vdW-DF-cx run on BaZrP2 (11-20) surface (space group R-3m, No. 166), slab thickness = 9.8 Å finished: electronic density of states near the Fermi level (within about 0.2 eV) = 0.308 states/eV per atom
hybrid DFT (HSE06) run on FePtCu2 (100) surface (space group I-4m2, No. 119), slab thickness = 5.5 Å (remark: doubtful: it includes the strain energy of another functional's geometry) finished: surface formation energy = 1.64 J/m^2
DFT (r2SCAN) run on CdZn2S3 (space group R3m, No. 160) finished: calculated minimum direct energy gap = 2.032 eV
DFT (r2SCAN) run on LiNbFeSn (110) surface (space group F-43m, No. 216), slab thickness = 6.5 Å finished: surface formation energy = 1.43 J/m^2
DFT (PBEsol) run on CoTi2Si2 (100) surface (space group P4/mbm, No. 127), slab thickness = 5.9 Å finished: surface formation energy = 2.56 J/m^2
vdW-DF3-opt2 run on Ca4Ir (001) surface (space group I4_1/amd, No. 141), slab thickness = 4.0 Å (remark: doubtful) finished: work function Φ = 2.85 eV
SevenNet-l3i5 (machine-learned potential) run on Hf2ZrS4Se2, Nb_{Zr} center in a sheet, 1 of 4 replaced finished: energy of substitution = 1.82 eV
DFT (r2SCAN) run on Zr2ZnIn (110) surface (space group Pmmm, No. 47), slab thickness = 7.4 Å finished: average nearest-neighbour interatomic distance = 2.964 Å, slab thickness d between the centres of the outermost atoms = 5.472 Å, closest atom–atom distance = 2.921 Å
DFT (PBEsol) run on Al3PAs2 (space group C2, No. 5) finished: lowest optical-branch frequency at the BZ center (negative for an imaginary mode) = 94.91 cm^-1
DFT (PBEsol) run on AuCu3Sn2Bi2 (space group P3m1, No. 156), neutral Au_{Cu} center (next to 1 Au, 1 Cu and 6 Sn), relative to the pure elements, supercell of 32 atoms finished: defect formation enthalpy ΔHf = -0.27 eV
hybrid DFT (HSE06) run on CaPtPdIn (space group F-43m, No. 216) finished: electronic density of states near the Fermi level (within about 0.2 eV) = 0.392 states/eV per atom, mean Fermi speed = 8.905 10⁵ m/s
HSE12 run on Ag2Zn8Ga (100) surface (space group C2/m, No. 12), slab thickness = 20.1 Å (remark: doubtful) finished: electronic density of states near the Fermi level (within about 0.2 eV) = 0.220 states/eV per atom
PET-MAD-S 1.6 (machine-learned potential) run on Ti4SbN2S (space group P-6m2) finished: Voigt–Reuss–Hill shear modulus = 78.22 GPa, Young's modulus (Voigt–Reuss–Hill average) = 199.6 GPa, single-crystal elastic constant C11 = 245.9 GPa, single-crystal elastic constant C12 = 103.4 GPa, single-crystal elastic constant C13 = 84.56 GPa, single-crystal elastic constant C33 = 301.8 GPa
vdW-DF2 run on In3GaSe4 (space group P-6m2), S substituting for Se (site 1 of 4), 1 in 24 (remark: doubtful: it includes the strain energy of another functional's geometry) finished: energy of substitution = -0.19 eV
hybrid DFT (HSE06) run on Ca2Pd2Cu (100) surface (space group Immm, No. 71), slab thickness = 6.4 Å finished: work function Φ = 3.27 eV
hybrid DFT (HSE06) run on Nb2Ge (space group I4/mcm) finished: electronic density of states near the Fermi level (within about 0.4 eV) = 0.548 states/eV per atom
r²SCAN-L run on La3Rh9P2 (space group P-3m1, No. 164), neutral Vac_{La} center (site 2 of 2), relative to the pure elements, supercell of 28 atoms (remark: doubtful: it includes the strain energy of another functional's geometry) finished: defect formation enthalpy ΔHf = 5.53 eV
DFT (r2SCAN) run on LaCoAl (100) surface (space group Pbcm, No. 57), slab thickness = 16.7 Å finished: surface formation energy = 0.69 J/m^2
PET-MAD-S 1.6 (machine-learned potential) run on Ga7PAs2Sb4 (space group Cm, No. 8), Se_{As} center (site 2 of 2), 1 of 6 replaced finished: energy of substitution = 0.09 eV
hybrid DFT (HSE06) run on Ag4Al5 (100) surface (space group I4/mmm, No. 139), slab thickness = 8.6 Å finished: work function Φ = 4.22 eV
DFT (PBEsol) run on LaPd4ZnAl2 (space group R-3m, No. 166), Ga_{Zn} center, 1 of 4 replaced finished: energy of substitution = -0.16 eV
DFT (PBEsol) run on Zr3Au2Zn4 (space group C2/m, No. 12) (remark: without LO-TO splitting) finished: highest-frequency Γ mode without LO–TO splitting = 215 cm^-1
DFT (PBEsol) run on CrCo7 (space group Fm-3m) (remark: doubtful) finished: electronic density of states near the Fermi level (within about 0.4 eV) = 1.317 states/eV per atom, spin polarization P close to the Fermi level = -37.61 %, maximum local spin moment = 1.605 μB
DFT (LDA) run on 4H-PbI2, nanosheet, 2 layers thick finished: ionization potential (IP) = 6.53 eV
DFT (PBEsol) run on Ga3SiCN3 (space group Pm, No. 6), neutral Si_{i} center, relative to the pure elements, supercell of 32 atoms finished: defect formation enthalpy ΔHf = 8.00 eV
DFT (PBEsol) run on TaNbC2 (space group R-3m, No. 166), N_{C} center (next to 6 Ta), 25% N doping finished: electronic density of states near the Fermi level (within about 0.4 eV) = 0.340 states/eV per atom
hybrid DFT (HSE06) run on SiO2 (space group Ibam) finished: lattice parameter a = 5.017 Å, lattice constant b = 10.91 Å, lattice parameter c = 8.952 Å
r²SCAN+D3(BJ)-ATM run on ScAgTiS4 (space group Imma, No. 74), Sb_{Ti} center, 1 of 4 replaced (remark: doubtful) finished: net spin magnetic moment per cell = 0.239 μB, maximum local spin moment = 0.056 μB
optPBE-vdW run on WMo2O8, neutral O vacancy (2-fold site) in a sheet, 33-atom cell finished: electronic density of states near the Fermi level (within about 0.4 eV) = 0.275 states/eV per atom
r²SCAN+D3(BJ) run on In3Ga5N8 (space group Cm, No. 8) finished: calculated largest Eg near the Fermi energy = 1.173 eV, calculated E_gap (HOMO-LUMO) = 1.173 eV
TM run on RbMgBi (space group P4/nmm, No. 129), Se_{Bi} center, 1 of 8 replaced finished: energy of substitution = -0.75 eV
rev-vdW-DF2 run on ZrSnS2Te2 (space group P-3m1, No. 164), neutral H_{i} center, 24-atom supercell finished: electronic density of states near the Fermi level (within about 0.4 eV) = 0.490 states/eV per atom